Computed values

Crystal & Functional & W$_{sep}$ [J m⁻²] & Minimum atom–atom distance between film and substrate [Å] & ΔΦ (film relative to the substrate) [eV] \\
\hline
orthorhombic NiGe (101) grown on hexagonal Ta$_2$AlC (0001) & r²SCAN+rVV10 & 4.58 & 2.40 & -0.47 \\